Simulation summary

LDA on r2SCAN+rVV10 geometries gives a shorted metal-ferroelectric-metal structure of Pca2_1 Hf₀.₅Zr₀.₅O₂(001) with Ti-terminated TiN(111) as top and bottom electrodes (8 cation planes thick, ordered alloy, rock-salt TiN strained to fit the film, abrupt single-domain model, polarization counted from cubic fluorite, with 1/2 O added and 1/2 H added for each outermost cation at its top interface, at the bottom electrode) (remark: the same calculation in r2SCAN+rVV10 missed its lab check; includes any change in the interface's bonding) a change in the electron barrier on polarization switching (pointing away from the electrode minus toward it) of 0.49 eV.